scalar-relativistic r²SCAN run on an isolated pair of neutral Nb and Xe atoms, lowest electronic state found, classical scattering by the repulsive part of the potential, by centre-of-mass energy (remark: not checked against measurements) finished: σ_MT(E = 100 eV) = 5.89 Å², σ_MT(E = 300 eV) = 3.62 Å², σ_MT(E = 1000 eV) = 1.94 Å², σ_MT(E = 3000 eV) = 1.04 Å²
r²SCAN + a Boltzmann size-effect model run on Al3Ru2 [I4/mmm, no. 139], (111) top surface, current along [1-10], single crystal with fully diffuse surfaces (remark: not checked against measurements; its bulk resistivity comes from a calculation that missed its lab check) finished: line resistivity at 295 K (5 nm CD, aspect ratio 1) = 35.7 micro-ohm cm, line resistivity at 295 K (10 nm CD, aspect ratio 1) = 21.1 micro-ohm cm, line resistivity at 295 K (20 nm CD, aspect ratio 1) = 13.6 micro-ohm cm
r²SCAN with HSE06 band edges + a polaron self-interaction correction run on corundum (Al2O3), Y replacing Al finished: zero-phonon line energy E_ZPL for capture of an electron by the defect with charge +1 = 6.91 eV, reorganisation energy λ for electron capture by a centre of charge +1 = 1.57 eV, mean energy of the phonons coupled to electron capture by a center of charge +1 = 83 meV, lower limit on the Huang–Rhys factor for electron capture by a center of charge +1 = 19.0, classical CC-diagram barrier to nonradiative electron trapping by a defect of charge +1 = 4.52 eV, free-to-bound emission linewidth at room temperature (electron capture in charge state +1) = 0.89 eV
r²SCAN ΔSCF on r²SCAN+rVV10 geometries run on bare CoSi2(111), ending in a Si-Co-Si trilayer, Cl atom (bonded to Zr, and to Si of the surface; one of 2 alike) of intact adsorbed ZrCl4, coverage 0.91 per nm² (remark: not checked against measurements; at best metastable, as a reacted form is lower) finished: Cl 2p3/2 binding energy shift relative to Cl bonded to Zr in gas-phase ZrCl4 (work function of the adsorbate-free surface added) = -1.95 eV, ΔBE_initial(Cl 2p3/2) vs. Cl bonded to Zr in ZrCl4(g), with Φ of the adsorbate-free surface added = 0.66 eV, Cl 2p3/2 final-state shift (screening part only) vs. Zr-bonded Cl in ZrCl4(g), after adding the adsorbate-free surface work function = -2.61 eV
a mean-field microkinetic model on rev-vdW-DF2 (worse than guessing on published processes) run on thermal ALD of IrSi on Si-terminated IrSi(011) (axes b < a < c) from Ir(EtCp)(cod), then Si2Cl6, then H2, doses: 10 Pa for 2 s then 100 Pa for 10 s then 100 Pa for 10 s, with 5 s purges, cod: 1,5-cyclooctadiene (remark: this model missed its lab check; growth from the precursor alone may be false; the model has no sink for the precursor's carbon, so any that stays limits growth; no growth of IrSi, with solid C favoured; that may be false, as this functional puts deposition too far uphill) finished: net number of Ir atoms deposited per unit area per cycle at 100 °C = 0.00 atoms/nm², net number of Si atoms deposited per unit area per cycle at 100 °C = 0.00 atoms/nm², net number of Ir atoms deposited per unit area per cycle at 200 °C = 0.00 atoms/nm², net number of Si atoms deposited per unit area per cycle at 200 °C = 0.00 atoms/nm², net number of Ir atoms deposited per unit area per cycle at 400 °C = 0.047 atoms/nm², net number of Si atoms deposited per unit area per cycle at 400 °C = 0.050 atoms/nm²
rev-vdW-DF2 run on reaction Ir(EtCp)(chd)* → Ir(EtCp)* + chd* on Ir(211) precovered with 1.6 (EtCp) per nm², 1.82 nm² cell, chd: 1,3-cyclohexadiene finished: length of the breaking Ir-C bond in the transition state = 3.06 Å, abs(ν_imag) at the TS, rigid slab = 65 cm⁻¹, Bader charge on the adsorbate in the transition state (net) = -0.44 e, ZPVE correction to the forward barrier height = -0.06 eV
HSE06 on r²SCAN+rVV10 geometries run on aluminum- and scandium-doped Pca2_1 HfO2 with the two dopants on 3.12% and 3.12% of the cation sites respectively and 1.56% of the O sites vacant for charge compensation, stress-free, one quasi-random Hf30AlScO63 cell, uniform polarization reversal with oxygen crossing the cation planes, through Pbcm (remark: not checked against measurements) finished: ferroelectric switching barrier = 207.6 meV per formula unit
rev-vdW-DF2 run on reaction RuO(EtCp)* → RuO* + (EtCp)* on Ru(10-15) (remark: this method puts whole depositions too far uphill) finished: ΔE_rxn (species adsorbed separately) = -0.39 eV
transition-state theory on optB88-vdW//r²SCAN+rVV10 run on bare W(110), reaction [C2H3O2]* + HfCp(NMe2)3 → NMe2* + [C2H3O2]Hf(C5H5)(NMe2)2* (HfCp(NMe2)3 = (cyclopentadienyl)tris(dimethylamido)hafnium) at a full inhibitor layer of acetic acid (bound by AcOH → C2H3O2* + ½ H2; 7.4 per nm²), 1.48 nm² cell, gas at 10 Pa (remark: not checked against measurements; from a constrained structure, not a true saddle; the final products' energy is unknown; with estimated vibrations) finished: log10(net TOF / s⁻¹) at 150 °C, without competing reactions = -95.5, log10(net TOF / s⁻¹) at 250 °C, without competing reactions = -78.6, log10(net TOF / s⁻¹) at 350 °C, without competing reactions = -67.1
DFT-PBEsol run on polar orthorhombic (Pca21) Hf0.5Zr0.5O2 with Y on 6.25% of the cation sites, compensating vacancies on 1.56% of the O sites and uncompensated vacancies on 1.56% of the O sites, stress-free, one quasi-random Hf15Zr15Y2O62 cell, single domain, axis 1 the long one and 3 along the polarization as counted from fluorite (remark: not checked against measurements) finished: piezoelectric strain constant d33 = -2.9 pm/V, piezoelectric strain constant d31 = -1.4 pm/V, piezoelectric strain constant d32 = -2.6 pm/V, piezoelectric strain constant d15 = -2.7 pm/V, piezoelectric strain constant d24 = 7.8 pm/V, d33,f (clamped film, along c) = -4.24 pm/V
HSE06 ΔSCF on r²SCAN+rVV10 geometries run on SiO2(101) (α-cristobalite, single SiOH: 4.9 nm⁻²), surface O atom (bonded to H and Si, and to Ga of the adsorbate; donating an H bond to O; 0.1 Å below the adsorbate-free surface's top heavy atom) beside the adsorbed product of the step Ga-O-H* + Hf(NMe2)4 → Ga-O-Hf(NMe2)3* + HNMe2 (earlier: GaMe3 binds at O-H and loses Me as CH4, then H2O replaces the grafted group's Me with OH, releasing CH4 (twice)), coverage 0.61 per nm² (remark: its lab check passed, but had no case like this; the product may have lower forms) finished: O 1s BE (vs. E_vac of the adsorbate-free surface, one-point calibration to experiment) = 539.61 eV, O 1s chemical shift referenced to the substrate's own O 1s line = 1.66 eV
ωB97M-V//PBE0-D3(BJ) run on the gas-phase reaction LaCp3(NH2Me) → LaCp3 + MeNH2 (remark: not checked against measurements) finished: BDE_298 = 86.5 kJ mol⁻¹, Gibbs free energy of reaction at 298 K and 1 bar = 42 kJ mol⁻¹, Gibbs free energy of reaction at 500 K and 1 bar = 10 kJ mol⁻¹, Gibbs free energy of reaction at 700 K and 1 bar = -20 kJ mol⁻¹
DFT-r2SCAN run on InGaZnO4 (amorphous), In atom (bonded to 5 O; 2.62 Å from the defect) at interstitial H (charge -1; as a hydroxyl; nearest metals Ga at 2.3 Å, Ga at 2.4 Å, Zn at 2.4 Å, In at 2.6 Å and Zn at 2.7 Å) (remark: such values missed their lab check, which had only other elements; a learned potential made the glass; it may ionize in a larger cell; metals trap two of the electrons, and in HSE06 such forms are almost never as stable as charge +1; includes a lasting rearrangement of the glass) finished: C_Q(¹¹⁵In) = 212 MHz, η_Q = 0.84
HSE06 on r²SCAN geometries run on amorphous 3:1:2 indium-gallium-zinc oxide, O atom (bonded to 2 In and 1 Ga at 1.85 to 2.12 Å), defect-free, quenched sample 1 (remark: such values missed their lab check; a learned potential made the glass) finished: ¹⁷O quadrupole coupling C_Q (eQV_zz/h) = 5.26 MHz
DFT-HSE06 run on an O vacancy near the interface of amorphous Al2O3 on bixbyite In2O3(001), 2.4 Å into the bixbyite In2O3 from interface 1, total charge 0, reaction: the O vacancy + H2 → 2 H on its cations (remark: one path at one site in one model; the products have a lower arrangement; not checked against measurements) finished: final-state energy on the reaction path, measured from the unreacted neutral site and isolated H2 = 0.56 eV
scalar-relativistic r²SCAN run on isolated neutral He–Mo atom pair, lowest electronic state found, positive if the Mo end is positive finished: dipole moment at a separation of 1.3 Å = 0.59 D, dipole moment at a separation of 1.4 Å = -3.30 D, dipole moment at a separation of 1.5 Å = -3.14 D, dipole moment at a separation of 1.6 Å = -2.92 D, dipole moment at a separation of 1.8 Å = -2.42 D, dipole moment at a separation of 2 Å = -1.93 D